{"compound": "orthorhombic Sb2Se3", "system": "sodium substitutional on antimony (Na_Sb), on the 4c site with 6 Se neighbours at a mean 2.95 Å, with the pure elements as reservoirs", "method": "HSE", "remark": "not checked against measurements", "defect formation energy with E_F halfway between the VBM and CBM [eV]": -1.30, "equilibrium charge state for a mid-gap Fermi level [e]": -2, "E_f(q = 0, E_F = E_VBM) [eV]": -0.74, "E_f(q = -2, E_F = E_VBM) [eV]": 0.16}